Computed values

According to r2SCAN meta-GGA, YBa3B24 (space group P4/mmm, No. 123) has an average QTAIM atomic volume of Ba of 21.6 Å^3, an average QTAIM atomic volume of Y of 15.6 Å^3 and an average QTAIM atomic volume of B of 9.2 Å^3. According to r2SCAN+U, groutite (manganese oxyhydroxide) has an average QTAIM atomic volume of Mn of 8.1 Å^3, an average QTAIM atomic volume of O of 12.9 Å^3 and an average QTAIM atomic volume of H of 1.4 Å^3.